DFT results

tetragonal Ag2MgSiTe4 [I-4, #82], temperature: 900, bands: hse06, carriers: holes, doping: 19 | strained cells' stresses (r²SCAN) | input longitudinal modulus for the AMSET calculation 62 GPa